Calculated properties

[r2SCAN] Pd at the Cu Σ11 (332) symmetric tilt GB with [1-10] tilt axis (fcc), substituting for Cu 1.4 Å from the boundary plane, one solute atom per 1.20 nm² (remark: this method missed its lab check): energy change on moving the solute from a substitutional site in bulk Cu to the segregation site = -0.02 eV
[PBEsol] Se at the coincidence interface of Cu(111) with N-terminated TiN(111), one solute atom per 0.66 nm², matched at 4:3 surface cells, rotated by 30°, TiN strained by -2.4% and -2.4% (remark: not checked against measurements; an idealized interface, with no sites tried inside the TiN): impurity segregation energy from substitutional solution in bulk copper, energetically most favourable site (negative if bound) = 0.11 eV